Calculated properties

- trigonal Ti6O(0001) deposited on rhombohedral CdCl2(0001): r2SCAN+rVV10 interfacial dipole 0.0482 eV